Calculated properties

| Crystal | Space group | Case | Method | Remark | Result |
|---|---|---|---|---|---|
| Ga1 Lu1 Na2 S4 | I$\bar{4}$, tetragonal | - | HSE06 hybrid DFT | - | theoretical band gap 4.21 eV |
| Ba1 In1 Rh1 Sn1 | R3m, rhombohedral | - | GGA-PBEsol | - | elastic constant C13 38.81 GPa; elastic constant C33 62.30 GPa; elastic constant C44 24.68 GPa; Drude plasma energy (mean over directions) 3.927 eV; Drude plasma energy (in the basal plane) 4.264 eV; Drude plasma energy (along c) 3.146 eV |
| InGa3AlN5 | R3m | -1.6% biaxial strain in the (0001) plane | PET-OMat-S (machine-learned potential) | without LO-TO splitting | top optical phonon 761 cm⁻¹ |
| Ca1 O2 Zn1 | Cmcm, orthorhombic | - | vdW-DF3-opt1 | - | theoretical smallest direct gap 2.246 eV |
| hafnium diselenide | R$\bar{3}$m, rhombohedral | on the lattice of TiSe2 | r²SCAN+rVV10 | - | mean distance to the nearest neighbour 2.620 Å; mean distance from the Hf site to its 6 nearest neighbours 2.620 Å |
| Ba1 Cu1 Sb1 Sn1 | Cmcm, orthorhombic | - | HSE06 hybrid DFT | - | theoretical band gap 0.00 eV |
| Ag4 Sb1 Sn1 | P4/mmm, tetragonal | - | r2SCAN meta-GGA | - | energy of formation 0.10 eV per atom |
| Mg5 O6 Zn1 | P$\bar{3}$m1, trigonal | +1.5% biaxial strain in the (0001) plane | revM11 | - | theoretical smallest direct gap 11.32 eV |
| RbBr3 | P-1 | - | B1WC | - | volume 42.8 Å³ per atom |
| Ti2Ta2Ru | I4/mmm | on the lattice of Ti2Mo2Ru | GGA-PBEsol | - | density of states within about 0.2 eV of the Fermi level 1.019 states/eV per atom |
| face-centered cubic palladium | - | -1.5% biaxial strain in the (111) plane | GGA-PBEsol | - | resistivity times mean free path, ρλ (in the basal plane) 3.690 10⁻¹⁶ Ω m²; resistivity times mean free path, ρλ (along c) 4.765 10⁻¹⁶ Ω m²; energy relative to the unstrained cell 6.290 meV/atom; mean in-plane stress, positive in tension -4.985 GPa |
| Al1 Ga2 P3 | Cmc2$_{1}$, orthorhombic | - | r2SCAN meta-GGA | - | volume 20.4 Å³ per atom |
| BaV2As2O11 | R-3m | - | GGA-PBEsol | - | mean electron mass 0.70 electron masses |
| N4 Sc2 W1 | Fddd, orthorhombic | - | PET-MAD-S 1.6+D3(BJ) (machine-learned potential) | - | volume 12.9 Å³ per atom |
| Ru2 Si2 Sr1 Y1 | P4mm, tetragonal | - | GGA-PBEsol | - | resistivity times mean free path, ρλ (in the basal plane) 22.06 10⁻¹⁶ Ω m²; resistivity times mean free path, ρλ (along c) 16.89 10⁻¹⁶ Ω m²; Poisson's ratio (Hill average) 0.214; longitudinal speed of sound in a polycrystal 4.529 km/s; transverse speed of sound in a polycrystal 2.732 km/s; elastic Debye temperature 327.3 K |
| CoPt5 | P-62m | - | EAM (force field) | - | shear modulus (Hill average) 65.70 GPa; Young's modulus (Hill average) 181.9 GPa; elastic constant C11 403.8 GPa; elastic constant C12 247.7 GPa; elastic constant C13 194.0 GPa; elastic constant C33 315.1 GPa |